Simulation summary

[r2SCAN] tantalum diboride [P6/mmm], F at a vacancy trap on the B sublattice, F adjacent to 1 B (remark: the real crystal is probably full of vacancies, unlike this ideal one): F Bader charge = -0.94 e, V_Bader(F) = 7.8 Å^3